DFT results

With TM, we obtain for AsBi3Sb2Y6 (No. 5) (remark: doubtful: it includes the strain energy of another functional's geometry) a mixing enthalpy with respect to C2/m Y6AsSb5 and C2/m Y6AsBi5 of 0.826 meV atom⁻¹.